Calculated properties

Task: estimate the HSE06 hybrid DFT result for a neutral Ti vacancy (site 2 of 2) in Ti4C2AsP (space group P-6m2) (32-atom cell).
Answer: density of states within about 0.4 eV of the Fermi energy 0.378 states/eV per atom

Q: What does r2SCAN meta-GGA give for the (1 1 0) face of Sc$_{2}$HfIr$_{3}$ (space group P4/mmm, No. 123) (6.6 Å thick film)?
A: The average nearest-neighbor distance is 2.732 angstrom, the separation of the film's two opposite outermost atomic planes is 4.674 angstrom and the closest atom–atom distance is 2.662 angstrom.

Q: What does DFT (PBEsol) give for Si substituting for C in Na2MgC2O6 (space group R-3) (1 in 8)?
A: The calculated width of the largest electronic gap close to E$_{F}$ is 4.272 eV and the calculated HOMO-LUMO energy gap ΔE$_{HL}$ is 4.272 eV.

Task: estimate the r²SCAN+D3(BJ) result for a neutral S-on-W antisite (3-fold site) in W2V2S5Te3 (space group Pm) (24-atom cell).
Answer: mean outward NN displacement Δr around the defect 0.117 angstrom and max. displacement of host atoms 1.487 angstrom

Task: estimate the HSE06 hybrid DFT result for P substituting for O in SrZnO2 (space group P3121) (1 in 18).
Answer: ΔE$_{sub}$ 4.9 eV

Task: estimate the OFR2 result for the (001) surface of IrAg2Zn8 (space group Immm) (11.3 Å film) (remark: doubtful: it includes the strain energy of another functional's geometry).
Answer: surface energy per unit area 1.0 J/m^2

Task: estimate the PET-OMAD-S (machine-learned potential) result for PtPdGe$_{2}$ (space group Pmn2$_{1}$, No. 31).
Answer: formation enthalpy -0.5 eV atom⁻¹

Q: What does r2SCAN meta-GGA give for the (0 0 1) face of Au$_{4}$Cu$_{2}$Zn$_{3}$ (space group C2/m, No. 12) (11.8 Å thick film)?
A: The work function is 4.6 eV.

Task: estimate the HSE06 hybrid DFT result for Cd$_{3}$S$_{2}$Te (space group Fdd2, No. 43).
Answer: calculated band gap 1.6 eV

Q: What does HSE06 hybrid DFT give for the neutral $\mathrm{C_{i}}$ defect in Mg$_{4}$YCu$_{2}$ (space group R$\bar{3}$m, No. 166) (calculated in a cell of 28 atoms)?
A: The density of states within about 0.4 eV of the Fermi energy is 0.312 states/eV per atom.

Q: What does GW (G₀W₀@PBE) give for the $\mathrm{Rh_{V}}$ defect in Ba$_{3}$V$_{2}$O$_{8}$ (space group R$\bar{3}$m, No. 166) (sublattice concentration 1/4)?
A: The calculated width of the largest electronic gap close to E$_{F}$ is 2.681 eV and the calculated HOMO-LUMO energy gap ΔE$_{HL}$ is 2.681 eV.
Experimentally, undoped Ba3V2O8 (rhombohedral, R-3m) has an optical gap of 4.0 eV (fundamental absorption boundary, optical absorption).

Q: What does MACE-MPA-0 (machine-learned potential) give for the $\mathrm{Sb_{S}}$ defect (next to 3 Mo) in TaMoSSe$_{3}$ (space group P3m1, No. 156) (sublattice concentration 1/6) (remark: doubtful: it includes the strain energy of another functional's geometry)?
A: The ΔE$_{sub}$ is 1.8 eV.